First-principles data

HSE run on NaKRb2Cs2As2 in P3m1 finished: ΔE_mix vs. P-6m2 Rb4KNaAs2 and P-6m2 Cs4KNaAs2 = 5.864 meV per atom